DFT results

Calculations on Pd6DyNaO8 (Pm-3) with DFT-r2SCAN yield a partial DOS of Dy 5d states at EF per eV and Dy atom of 0.004, a partial DOS of Pd 4d states at EF per eV and Pd atom of 0.28 and a partial DOS of O 2p states at EF per eV and O atom of 0.053.
With DFT-r2SCAN, we obtain for SnPtGd (Pnma) a slope of ln(magnetic moment) vs. ln(volume) of 0.02 and an inverse volume compressibility of 114 GPa.
With r2SCAN+SOC, we obtain for NaRaSc(BO3)2 (R-3) a SOC-corrected r2SCAN band gap of 4.23 eV.
Calculations on trigonal MoTl2O4 with DFT-r2SCAN yield an E_f of -1.67 eV atom⁻¹.